| crystal | symmetry | method | result |
|---|---|---|---|
| LaCu6P2 | P4/mmm, tetragonal | r²SCAN | Fermi-level DOS projected onto La 5d orbitals (per eV per La atom) 0.89; Fermi-level DOS projected onto La 4f orbitals (per eV per La atom) 0.10; Fermi-level DOS projected onto Cu 3d orbitals (per eV per Cu atom) 0.11; Fermi-level DOS projected onto P 3p orbitals (per eV per P atom) 0.26 |
| YScZn4 | Immm, orthorhombic | r²SCAN | Fermi-level DOS projected onto Y 4d orbitals (per eV per Y atom) 1.13; Fermi-level DOS projected onto Sc 3d orbitals (per eV per Sc atom) 1.12; Fermi-level DOS projected onto Zn 3d orbitals (per eV per Zn atom) 0.013 |
| NbRh4Pt4 | I4/mmm, tetragonal | r²SCAN | Fermi-level DOS projected onto Nb 4d orbitals (per eV per Nb atom) 0.20; Fermi-level DOS projected onto Rh 4d orbitals (per eV per Rh atom) 1.07; Fermi-level DOS projected onto Pt 5d orbitals (per eV per Pt atom) 0.58 |
| Ba3LaS4 | P2/c | r²SCAN+rVV10 | Fermi-level DOS projected onto Ba 5d orbitals (per eV per Ba atom) 0.45; Fermi-level DOS projected onto La 5d orbitals (per eV per La atom) 0.69; Fermi-level DOS projected onto La 4f orbitals (per eV per La atom) 0.10; Fermi-level DOS projected onto S 3p orbitals (per eV per S atom) 0.034 |